Calculated properties

| formula | symmetry | case | theory | remark | Q (V_Ir mechanism, equilibrium, Ir-rich, from the most stable site) [eV] | equilibrium Ea for Ir-vacancy-assisted diffusion from the ground-state site, O-rich [eV] |
|---|---|---|---|---|---|---|
| iridium(IV) oxide | P4₂/mnm | dissolved Be, rich limits set by the pure elements or spontaneous vacancies, ignoring other compounds | RPBE on r2SCAN geometries | the same calculation in r2SCAN missed its lab check; this route is in doubt | 5.40 | 3.58 |